Calculated properties

## amorphous Hf0.6Ta0.4O2.2 on Ga2AsP
dielectric-dependent PBE0 results
remark: a learned potential made the glass; this method failed its lab check
computed insulator gap: 5.910 eV

## YPt$_3$ (110) on TiSe (10$\bar{1}$0)
r2SCAN+rVV10 results
work of separation: 2.64 J/m²
shortest distance across: 2.39 Å
contact potential: 1.01 eV

## PrCd (111) on TiO$_2$ (101) [P4$_2$/mnm]
r2SCAN+rVV10 results
remark: this method failed a lab check: work of separation
work of separation: 1.87 J/m²

## In$_{0.125}$Al$_{0.875}$As$_{0.6875}$Sb$_{0.3125}$/Al$_{0.1875}$Ga$_{0.8125}$As$_{0.5625}$Sb$_{0.4375}$ heterostructure (substrate: InP(001))
HSE06 with spin–orbit coupling results
electron barrier from the first layer into the second: -0.252 eV
hole barrier from the first layer into the second: -0.397 eV
computed first layer's gap: 1.584 eV
computed second layer's gap: 0.935 eV